DFT results

[r²SCAN+D3(BJ)-ATM+SOC] Sc3SiSe2 in Immm, orthorhombic, (001) surface plane, 11.5 Å thick film: work function = 3.0 eV
[r²SCAN+SOC] Y6Ga2Al in P-62m, (10-10) surface, 20.2 Å film: work function = 2.8 eV
[HSE12s+SOC] Y3Ag2Si4 in C2/m, monoclinic, (010) surface plane, 6.3 Å thick film: work function = 3.8 eV
[BEEF-vdW] HfTiAsP in P-3m1, trigonal, (11-20) surface plane, 9.0 Å thick film: work function = 4.3 eV
[DFT-r2SCAN] Sc3Mn2PdGe3 in Amm2, orthorhombic, (010) surface plane, 11.3 Å thick film (remark: not the ground state; doubtful): work function = 3.4 eV
[DFT-PBEsol] BaPb3 in R-3m, rhombohedral, (0001) surface plane, 5.7 Å thick film: work function = 2.7 eV
[DFT-r2SCAN] Y2NBi, film with its surfaces parallel to the (100) planes, about 11 Å thick, orientation given in the ordered crystal's axes, with aluminum in place of the outermost yttrium: work function = 3.8 eV
[DFT-PBEsol] Ag7Cu2 in R-3, rhombohedral, (0001) surface plane, 13.6 Å thick film (remark: doubtful): work function = 4.6 eV
[HSE03] La2Cu2O5 in Pbam, (100) surface, 10.8 Å film: work function = 3.6 eV
[DFT-PBEsol] BaIrO5 in P-1, (010) surface, 11.6 Å film: work function = 5.1 eV
[DFT-r2SCAN] TiFe2Al in Fm-3m, cubic, (110) surface plane, 6.1 Å thick film (remark: doubtful): work function = 4.5 eV
[DFT-PBEsol] BaAu2InBi in I-4m2, tetragonal, (100) surface plane, 4.7 Å thick film: work function = 3.5 eV